Calculated properties

Si(100)-(2×1):H,OH in which every dimer carries one OH and one H and every OH sits on the same side of the row, etch step (*Si)2(*SiH)Si(OH) + HF(g) + HF(g) → (*Si)2(*SiH)SiF + HF(g) + H2O(g) (HF replacing OH, with a second HF as the proton's relay), 1.18 nm² supercell
functional: RPBE//r2SCAN+rVV10
remark: not checked against measurements; the surface is metastable, as it has a lower form
total co-adsorption energy of the two molecules in the initial state, negative for binding: -0.76 eV

α-cristobalite SiO2(101) surface with 4.9 single silanol groups/nm², reaction O-H* + GeCl4 + MeNH2 → O-GeCl3* + MeNH2·HCl (first ligand exchange), cell area 1.63 nm²
functional: HSE06-D3(BJ)//r2SCAN+rVV10 with a CCSD(T) cluster correction
remark: not checked against measurements
energy of co-adsorbing both molecules before reaction, negative if bound: -1.41 eV
overall reaction energy ΔE (isolated reactants → isolated products): -0.47 eV
energy change on going from infinitely separated reactants to surface-bound products, before any desorb: -1.91 eV
desorption energy of the gas-phase product: 1.44 eV

(0001)-oriented β-Si3N4 capped with F and NH at respective areal densities of 6.0 and 6.0 per nm², etch step (*N)2(*NH)SiF + HF(g) + NH3(g) → (*N)(*NH)SiF2 + *NH + NH3(g) (HF breaking the Si-N back bond (to *N), with NH3 as the proton's relay), cell area 1.50 nm²
functional: HSE06-D3(BJ)//r2SCAN+rVV10
remark: not checked against measurements
energy change on co-adsorbing the two unreacted molecules (negative means bound): -1.13 eV